{"formula": "bare Mo(110) versus amorphous SiO2 with 4.1 OH per nm²", "case": "initial uptake of bis(tert-butylimido)bis(dimethylamido)molybdenum after the inhibitor acetic acid (100 Pa; a full layer wherever it stays), precursor at 10 Pa", "xc": "transition-state theory on rev-vdW-DF2//r2SCAN+rVV10 (no better than guessing on published processes)", "remark": "this method missed its lab check on sticking probabilities; first steps on ideal surfaces, not a film's selectivity; one patch of a glass that a learned potential made; the slab has a lower form; this approach missed its lab check on selectivity; uptake on SiO2 is rough", "log10 uptake rate on Mo(110) minus log10 uptake rate on SiO2 at 150 °C": -9.4}